First-principles data

formula	system	method	calculated minimum direct band gap [eV]
boron monoselenide (BSe)	atomically thin sheet, 2L, θ = 180°, Se atop Se	DFT-LDA	3.001
ordered Ga0.5Al0.5Se0.5S0.5	atomically thin sheet, two monolayers stacked with a 180° twist, selenium above sulfur	HISS	3.303
LuOBr	sheet, two layers, parallel, Br over O	DFT-LDA	3.776
ordered InSe0.5S0.5	atomically thin sheet, 2L, parallel, top-layer S over bottom-layer In	r2SCAN+rVV10	1.637
Ca2In2S5	atomically thin sheet, 2L, parallel, top-layer S over bottom-layer In	r2SCAN+D3(BJ)	1.226
ordered GaTe0.5Se0.5	atomically thin sheet	r2SCAN meta-GGA	1.727
GaInSSe2	atomically thin sheet	HSE06+D3(BJ)	1.357
CaIMgSb	atomically thin sheet, 2L, parallel, top-layer I over bottom-layer Sb	r2SCAN meta-GGA	2.618
At2Pb	atomically thin sheet	HISS+SOC	1.627
As2STe2	atomically thin sheet	r2SCAN+rVV10	1.163
silicon(IV) sulfide (SiS2)	atomically thin sheet	HSE12s	2.974
Sb2S2Te	sheet, two layers, parallel, S over Te	r2SCAN+D3(BJ)	1.186
scandium sesquiselenide (Sc2Se3)	atomically thin sheet	WC	1.913
cadmium dibromide (CdBr2)	atomically thin sheet	HSE06@PBE	4.424
PbSeTeZn	atomically thin sheet, two monolayers stacked with a 180° twist, selenium above zinc	v2-sregTM	1.216
ordered In0.5Ga0.5Se	atomically thin sheet	SCAN	1.998
ordered AgBr0.5I0.5	atomically thin sheet, bilayer, 180° twist, I above a hollow site	HSE06@PBE	2.273
HNbS2	atomically thin sheet, 2L, θ = 180°, S atop S	HSE03	3.064
Bi2Po2S	atomically thin sheet, 2L, parallel, top-layer Po over bottom-layer Bi	MS0	0.616